WMo4Si3 (101) (I4/mcm, no. 140) (8.7 Å thick film) was studied in MVS, where its density of electronic states g(E) within roughly 0.2 eV on either side of the Fermi level equals 0.740 states/eV per atom.

Hf6CuAs2 (10-10) (P-62m, no. 189) (19.0 Å thick film) was studied in v2-sregTM, where its density of electronic states g(E) within roughly 0.2 eV on either side of the Fermi level equals 0.810 states/eV per atom.

Within GGA-PBEsol, a (110)-oriented film of ScRu2Bi (t ≈ 9 Å, outermost Ru atoms replaced with Fe) is found to have a density of electronic states g(E) within roughly 0.2 eV on either side of the Fermi level of 0.941 states/eV per atom, a spin polarisation near the Fermi level of -8.64 % and a maximum local spin moment of 2.502 μB.

Within r²SCAN, the (110) surface of B2 VRu (Pm-3m) (12.6 Å film) is found to have a density of electronic states g(E) within roughly 0.2 eV on either side of the Fermi level of 1.274 states/eV per atom.

A (001)-oriented film of NiBiSe (t ≈ 9 Å, outermost Bi atoms replaced with As) was studied in GGA-PBEsol, where its density of electronic states g(E) within roughly 0.2 eV on either side of the Fermi level equals 0.554 states/eV per atom.

YSc2Pd3 (110) (P4/mmm, no. 123) (7.1 Å thick film) was studied in GGA-PBEsol, where its density of electronic states g(E) within roughly 0.2 eV on either side of the Fermi level equals 0.697 states/eV per atom.

Within r2SCAN+SOC, Ru2IrSi3 (P4/mmm) is found to have a density of electronic states g(E) within roughly 0.2 eV on either side of the Fermi level of 0.489 states/eV per atom.

Within HSE03, the (0001) surface of Mg3Zr4 (P63/m) (5.0 Å film) is found to have a density of electronic states g(E) within roughly 0.2 eV on either side of the Fermi level of 1.038 states/eV per atom.

Within GGA-PBEsol, SrZn2 (P6/mmm, no. 191) is found to have a density of electronic states g(E) within roughly 0.2 eV on either side of the Fermi level of 0.723 states/eV per atom and an average electron speed at the Fermi level of 5.828 10⁵ m/s.

UBC (100) (Cmcm, no. 63) (5.4 Å thick film) was studied in SG4, where its density of electronic states g(E) within roughly 0.2 eV on either side of the Fermi level equals 1.397 states/eV per atom.

Within WC, the (100) surface of VGe2 (I4/mmm) (4.9 Å film) is found to have a density of electronic states g(E) within roughly 0.2 eV on either side of the Fermi level of 0.790 states/eV per atom.

CaMnRuSi2 (100) (I-4m2, no. 119) (4.0 Å thick film) was studied in HSE, where its density of electronic states g(E) within roughly 0.2 eV on either side of the Fermi level equals 0.399 states/eV per atom, its spin polarisation near the Fermi level equals 33.74 % and its maximum local spin moment equals 4.212 μB.